First-principles data

Task: estimate the transition-state theory on optB88-vdW//r²SCAN+rVV10 (no better than guessing on published processes) result for the initial uptake of (ethylcyclopentadienyl)(pyrrolyl)ruthenium after the inhibitor acetylacetone (enol) (100 Pa; a layer with a one-molecule gap in each cell wherever it stays) on bare ruthenium(0001) versus amorphous SiO2, OH coverage 4.1 nm⁻² (precursor pressure of 10 Pa) (remark: r2SCAN+rVV10 missed its lab check on sticking probabilities; first steps on ideal surfaces, not a film's selectivity; one patch of a glass that a learned potential made; the limits are for a further step that takes 1 s or no time; the slab has a lower form; this approach missed its lab check on selectivity; uptake on Ru(0001) is rough; uptake on SiO2 is rough).
Answer: lower limit of log10 of the uptake rate on Ru(0001) over that on SiO2 (250 °C) -1.4, lower limit of log10 of the uptake rate on Ru(0001) over that on SiO2 (350 °C) -1.8, upper limit of log10 of the uptake rate on Ru(0001) over that on SiO2 (250 °C) 2.4 and upper limit of log10 of the uptake rate on Ru(0001) over that on SiO2 (350 °C) 2.1